Simulation summary

| crystal | case | theory | remark | substitution energy [eV] |
|---|---|---|---|---|
| α-IrLi2O3 | point defect Rh_Ir, 1/6 substitution | rev-vdW-DF2 | doubtful: it includes the strain energy of another functional's geometry | -0.2 |
| hexagonal WSi2 | point defect Sb_Si, 1/18 substitution | HSE06 | doubtful: it includes the strain energy of another functional's geometry | 3.6 |